{"compound": "Ti2CO", "space_group": "R-3m", "system": "hafnium atom occupying a titanium lattice site (HfTi), 12.5% Hf", "method": "DFT-PBEsol", "unit-cell parameter a [Å]": 3.038, "cell length c [Å]": 15.15, "average bond length at the dopant site (6 nearest neighbors) [Å]": 2.195, "relative change in volume per atom [%]": 3.084}